DFT results

formula, symmetry, system, functional, remark, result
Fe₂Pd₃Ni₃, "Pm, no. 6", +0.75% biaxial strain parallel to (001), AM05, -, density of states within about 0.2 eV of the Fermi level 1.064 states/eV per atom; spin polarisation near the Fermi level -65.83 %; largest spin moment on one atom 2.812 μB
Cu₄P₂BrCl, "I4̄, no. 82", -, MACE-MPA-0 (machine-learned potential), -, elastic constant C11 33.91 GPa; elastic constant C12 57.81 GPa; elastic constant C13 36.97 GPa; elastic constant C33 44.04 GPa; elastic constant C44 13.70 GPa
Mg₅Ag₆Cd, "Immm, no. 71", -, DFT-HSE06, -, formation energy -0.21 eV/atom
UNiCu₄, "F4̄3m, no. 216", -, DFT-r2SCAN, doubtful: the gap is so narrow that the bands may be inverted, mean electron effective mass 7.64 m_e
La₂ScInO₆, "C2/m, no. 12", -, SevenNet-l3i5 (machine-learned potential), -, formation energy -3.00 eV/atom
HfTiAsSb, P63mc, -, DFT-r2SCAN, -, density 8.336 g/cm³; mean distance to the nearest neighbour 2.704 Å; lattice constant a 3.868 Å; lattice constant c 13.01 Å; mean distance from the Sb site to its 6 nearest neighbours 2.844 Å
Fe₂P₂O₇, "P2₁/c, no. 14", -, DFT-HSE06, -, largest spin moment on one atom 3.710 μB
NbW, P4/mmm, -, DFT-r2SCAN, -, volume 16.8 Å³/atom
Fe₃PtPd₂Ni₂, "Amm2, no. 38", -, EAM (force field), -, volume 12.6 Å³/atom
V₅Pd, "C2/m, no. 12", -1.5% biaxial strain parallel to (001), MEAM (force field), doubtful: it relaxed to a cell whose proportions differ from the given one's by over 8%, volume 13.9 Å³/atom
ZrPdAuPb, "F4̄3m, no. 216", -, DFT-HSE06, -, formation energy -0.46 eV/atom
Co₇Ir, "P6̄m2, no. 187", -, MACE-MPA-0 (machine-learned potential), without LO-TO splitting, highest zone-center phonon frequency 238 cm-1
NbRuCoAl9, R3, -, PET-OMat-S (machine-learned potential), -, lowest optical phonon at the zone centre (negative if imaginary) 123.3 cm⁻¹
Rh₅Au, "P4/mmm, no. 123", in the Rh₅Ni lattice, DFT-PBEsol, -, density of states within about 0.2 eV of the Fermi level 1.184 states/eV per atom
NbBi6O12, R-3, -, DFT (LDA), doubtful: it includes the strain energy of another functional's geometry, formation energy -1.69 eV/atom
Pt2PdSe6, P-31m, P-31m order with 33% unlike pairs, rVV10, -, volume 21.7 Å³/atom